First-principles data

[r2SCAN+rVV10] surface-fluorinated monoclinic ZrO2(-111) (F coverage: 18.0 atoms/nm²), top Zr atom (originally bonded to already come out onto the surface, 6.4 Å from its site, and has 6 F) carrying 4 H (the surface has 4 F fewer), for a reconstructed variant of the surface, lateral cell area 1.33 nm² (remark: includes a rearrangement of the surface; the surface has many rebuilt forms, and lower ones may exist; the surface is metastable, as it has a lower form): Bader charge of the Zr atom = 2.45 e, total Bader charge of the ligands = -2.10 e, outward displacement of the Zr atom = -2.96 Å, length of the Zr atom's shortest bond to the surface = 2.05 Å, number of the Zr atom's remaining bonds to the surface = 5
[r2SCAN+rVV10] β-ZrF4(100), top Zr atom (originally bonded to 6 F) carrying 4 HCOO (the surface has 4 F fewer), 1.54 nm² cell (remark: a state may be metastable): Bader charge of the Zr atom = 2.90 e, total Bader charge of the ligands = -2.64 e, outward displacement of the Zr atom = 0.13 Å, length of the Zr atom's shortest bond to the surface = 2.09 Å, number of the Zr atom's remaining bonds to the surface = 5
[r2SCAN+rVV10] β-phase ZrF4(-111), top Zr atom (originally bonded to 6 F) carrying 3 hfac (the surface has 3 F fewer), 1.80 nm² surface cell (remark: a state may be metastable): Bader charge of the Zr atom = 2.82 e, total Bader charge of the ligands = -2.00 e, outward displacement of the Zr atom = 1.29 Å, length of the Zr atom's shortest bond to the surface = 2.10 Å, number of the Zr atom's remaining bonds to the surface = 3